The (100) surface of KCO2H in Cmcm (8.8 Å film) was studied in HISS, where its electron affinity equals 1.65 eV. Within r2SCAN, neutral Va_As (site 3 of 5) in As5 Ga8 P3 in No. 160 (48-atom cell) (remark: doubtful: the moment doesn't fit the electron count, so bands are partly filled on this k-mesh) is found to have a net spin moment of the cell of 0.625 μB and a largest spin moment on one atom of 0.062 μB. Ag1 B1 O2 in No. 122 was studied in TASK, where its mean electron mass equals 0.48 m_e. Within r²SCAN+rVV10, Co5 Ge3 in No. 193 is found to have a calculated band gap of 0.00 eV. a (101)-oriented In1 Ru4 Sc5 surface in No. 123 (12.6 Å film) was studied in r²SCAN+rVV10, where its density of states within about 0.2 eV of the Fermi level equals 0.706 states/eV per atom. Within MACE-MPA-0 (machine-learned potential), a neutral Ti vacancy in Ti2NbIn in P4/mmm (32-atom cell, from the pure elements) is found to have a defect formation energy of 2.26 eV. Within HISS, Ga1 In4 in No. 2 is found to have a calculated band gap of 0.00 eV. Pb_B in B1 Cu1 O2 in No. 122 (1 in 10) was studied in r²SCAN+rVV10, where its net spin moment of the cell equals 1 μB and its largest spin moment on one atom equals 0.285 μB. Within r2SCAN, Cu3 Pd3 Ti1 Y1 in No. 6 is found to have an energy of formation of -0.43 eV/atom. Pd4Cu3InSn in Cm was studied in r2SCAN, where its density equals 10.49 g/cm³, its mean distance to the nearest neighbour equals 2.647 Å, its lattice constant a equals 8.251 Å, its lattice constant b equals 4.068 Å, its lattice constant c equals 8.211 Å and its β of the conventional cell equals 102.5 °. Within r2SCAN, the (111) surface of L12 Mn3Sb in Pm-3m (6.5 Å film) is found to have a mean distance to the nearest neighbour of 2.672 Å, a distance between the film's outermost nuclei of 5.203 Å and a shortest distance between two atoms of 2.651 Å. Within PBEsol, Al2 C2 Mo1 Nb3 in No. 156 is found to have a density of states within about 0.2 eV of the Fermi level of 0.388 states/eV per atom, a shear modulus (Hill average) of 125.0 GPa, a Young's modulus (Hill average) of 307.5 GPa, an elastic constant C11 of 342.9 GPa, an elastic constant C12 of 94.38 GPa and an elastic constant C13 of 131.8 GPa. Cu8GaGe2 in Immm was studied in OFR2 (remark: doubtful: it includes the strain energy of another functional's geometry), where its energy of formation equals 0.01 eV/atom. a (10-11)-oriented N1 O1 Ti6 surface in No. 163 (8.0 Å film) was studied in r2SCAN, where its density of states within about 0.2 eV of the Fermi level equals 0.902 states/eV per atom. Within r2SCAN, a (010)-oriented Ni2 Pt1 surface in No. 12 (5.5 Å film) is found to have a density of states within about 0.2 eV of the Fermi level of 1.195 states/eV per atom, a spin polarisation near the Fermi level of -71.56 % and a largest spin moment on one atom of 0.982 μB. Within SevenNet-l3i5 (machine-learned potential), Ta10Nb in C2/m (remark: without LO-TO splitting) is found to have a top optical phonon of 169 cm-1.